Simulation summary

Q: What does r2SCAN give for the V₂CAs(0001) surface (P6₃/mmc)?
A: The work function is 5.46 eV.

Q: What does r2SCAN give for the Nb₂W₃Mo₂(101̄7) surface (R3̄m)?
A: The work function is 4.59 eV.

Task: estimate the r2SCAN result for the MnP-type molybdenum monoarsenide(210) surface.
Answer: work function 4.53 eV

Task: estimate the r²SCAN+rVV10 result for the Zr₃Pd₄(145̄0) surface (R3̄).
Answer: work function 4.09 eV

Q: What does r2SCAN give for the W₃B(011) surface (Cmcm)?
A: The work function is 4.72 eV.

Task: estimate the r2SCAN result for the Nb₅W₄(001) surface (I4/mmm).
Answer: work function 3.86 eV

Q: What does r2SCAN give for the Ti₄TaMo(101̄) surface (C2/m)?
A: The work function is 3.44 eV.

Task: estimate the r2SCAN result for the Nb₂PtAl₃(112̄0) surface (P6₃/mmc).
Answer: work function 4.09 eV

Task: estimate the r2SCAN result for the (331) surface of Co2HfAl (Fm-3m).
Answer: work function 3.91 eV

Task: estimate the r²SCAN+rVV10 result for the Fe₅Ge(011̄1) surface (P3̄m1).
Answer: work function 4.06 eV

Q: What does r2SCAN give for the La₅Al₉(0001) surface (R3̄m)?
A: The work function is 2.82 eV.

Q: What does r2SCAN give for the CsAu₃Si₂(001) surface (Pmmn)?
A: The work function is 3.92 eV.

Task: estimate the LDA result for the (201) surface of YIrSi (Pnma).
Answer: work function 3.77 eV

Task: estimate the r2SCAN result for the Tb₃Cu₂Ge₄(310) surface (C2/m).
Answer: work function 3.84 eV

Q: What does r2SCAN give for the HfZrN(110) surface (Pmn2₁)?
A: The work function is 3.15 eV.

Task: estimate the r2SCAN result for the Ca₂Ir(101) surface (I4/mcm).
Answer: work function 2.97 eV

Task: estimate the r2SCAN result for the (111) surface of BaAu2Bi2 (P21/m).
Answer: work function 3.93 eV

Task: estimate the r2SCAN result for the Zr₄IrCu(100) surface (I422).
Answer: work function 3.71 eV

Task: estimate the r2SCAN result for the Ba₃O₂Br(110) surface (P2₁/m).
Answer: work function 2.05 eV

Q: What does r2SCAN give for the Mg₂Rh₃Ga(131) surface (Cmmm)?
A: The work function is 4.40 eV.

Task: estimate the r2SCAN result for the ThAg₂Cd(110) surface (Fm3̄m).
Answer: work function 3.64 eV

Q: What does r2SCAN give for the YZr₄N₄(312̄) surface (C2/m)?
A: The work function is 2.57 eV.

Q: What does r2SCAN give for the TiMnAs₂(202̄1) surface (P3̄m1)?
A: The work function is 4.23 eV.

Task: estimate the r2SCAN result for the CoCu(101̄4) surface (R3̄m).
Answer: work function 4.99 eV